Compound & Space group & System & Functional & Result \\
\hline
Y2IrAuGa4 & Amm2 & Mössbauer signal from 193Ir nuclei & r2SCAN & δIS (Ir, rel. to Ir metal) 0.04 mm/s \\
Co4Ir & I4/m & 193Ir Mössbauer spectrum & r2SCAN & δIS (Ir, rel. to Ir metal) 0.85 mm/s \\
YIrGa4Al & P4/mmm & 193Ir Mössbauer spectrum & r2SCAN & δIS (Ir, rel. to Ir metal) -0.10 mm/s \\
LiTl2IrCl6 & P-3m1 & Mössbauer signal from 193Ir nuclei & r²SCAN+rVV10 & δIS (Ir, rel. to Ir metal) -1.92 mm/s \\
IrPt3Sn4 & P2/m & Mössbauer signal from 193Ir nuclei & r2SCAN & δIS (Ir, rel. to Ir metal) -0.34 mm/s \\
Ti3Ir2Si3 & Cmcm & Mössbauer signal from 193Ir nuclei & r2SCAN & δIS (Ir, rel. to Ir metal) 0.51 mm/s \\
Y2IrSi3 & P63/mmc & Mössbauer signal from 193Ir nuclei & r2SCAN & δIS (Ir, rel. to Ir metal) 0.50 mm/s \\
La2Ir2In & P4/mbm & Mössbauer signal from 193Ir nuclei & r2SCAN & δIS (Ir, rel. to Ir metal) 1.87 mm/s \\
Pd3IrTe8 & C2/m & 193Ir Mössbauer spectrum & r²SCAN+rVV10 & δIS (Ir, rel. to Ir metal) -0.64 mm/s \\
ZrIrSn & F-43m & Mössbauer signal from 193Ir nuclei & r2SCAN & δIS (Ir, rel. to Ir metal) 1.02 mm/s; electric quadrupole splitting at the iridium nucleus 0.00 mm/s \\
TiNbIrPt & Pmmm & Mössbauer signal from 193Ir nuclei & r2SCAN & δIS (Ir, rel. to Ir metal) 1.08 mm/s \\
SnIrS4 & C2/m & Mössbauer signal from 193Ir nuclei & r²SCAN+rVV10 & δIS (Ir, rel. to Ir metal) -0.40 mm/s \\
KIrV2O8 & C2/m & 193Ir Mössbauer spectrum & r2SCAN & δIS (Ir, rel. to Ir metal) 0.04 mm/s \\
Li2TaNbIr2Al2 & P-4m2 & Mössbauer signal from 193Ir nuclei & r2SCAN & δIS (Ir, rel. to Ir metal) 1.52 mm/s \\
TaRh2Ir & P4/mmm & Mössbauer signal from 193Ir nuclei & r2SCAN & δIS (Ir, rel. to Ir metal) 0.89 mm/s \\
TaNiIr2 & P4/mmm & Mössbauer signal from 193Ir nuclei & r2SCAN & δIS (Ir, rel. to Ir metal) 0.71 mm/s \\
Ba2Ca6Ir & Fm-3m & Mössbauer signal from 193Ir nuclei & r2SCAN & δIS (Ir, rel. to Ir metal) 2.61 mm/s; electric quadrupole splitting at the iridium nucleus 0.00 mm/s \\
La8IrAg2 & C2/m & Mössbauer signal from 193Ir nuclei & r2SCAN & δIS (Ir, rel. to Ir metal) 2.98 mm/s \\
Sc3Ir & Immm & Mössbauer signal from 193Ir nuclei & r2SCAN & δIS (Ir, rel. to Ir metal) 2.03 mm/s \\
YIrIn4 & Pmma & Mössbauer signal from 193Ir nuclei & r2SCAN & δIS (Ir, rel. to Ir metal) -0.34 mm/s \\
V4Mn3Ir & Pmmm & 193Ir Mössbauer spectrum & r2SCAN & δIS (Ir, rel. to Ir metal) 1.81 mm/s \\
SrZrNbIr2 & I-4m2 & 193Ir Mössbauer spectrum & r2SCAN & δIS (Ir, rel. to Ir metal) 2.77 mm/s \\
Y3Ir2Al3 & Pnma & Mössbauer signal from 193Ir nuclei & r2SCAN & δIS (Ir, rel. to Ir metal) 1.48 mm/s \\
Sr2IrPt3Sb4 & P-4m2 & Mössbauer signal from 193Ir nuclei & r2SCAN & δIS (Ir, rel. to Ir metal) -0.94 mm/s \\
Mg2NiIr & Fm-3m & Mössbauer signal from 193Ir nuclei & r2SCAN & δIS (Ir, rel. to Ir metal) 0.27 mm/s; electric quadrupole splitting at the iridium nucleus 0.00 mm/s \\
Nb5IrPt4 & P4/mmm & Mössbauer signal from 193Ir nuclei & r2SCAN & δIS (Ir, rel. to Ir metal) 1.18 mm/s \\
La6CoIrIn2 & I4/mmm & Mössbauer signal from 193Ir nuclei & r2SCAN & δIS (Ir, rel. to Ir metal) 3.71 mm/s \\
FeIrPt2 & Cmmm & Mössbauer signal from 193Ir nuclei & r2SCAN & δIS (Ir, rel. to Ir metal) -0.29 mm/s \\
Ra5IrBr5 & C2/m & Mössbauer signal from 193Ir nuclei & r²SCAN+rVV10 & δIS (Ir, rel. to Ir metal) 2.35 mm/s \\
La2ScNiIr2Sn3 & Amm2 & 193Ir Mössbauer spectrum & r2SCAN & δIS (Ir, rel. to Ir metal) 0.99 mm/s \\
Mn2Ni9Ir & P4/mmm & Mössbauer signal from 193Ir nuclei & r2SCAN & δIS (Ir, rel. to Ir metal) 0.88 mm/s \\
Ta6IrSn & Pm-3 & Mössbauer signal from 193Ir nuclei & r2SCAN & δIS (Ir, rel. to Ir metal) 1.11 mm/s; electric quadrupole splitting at the iridium nucleus 0.00 mm/s \\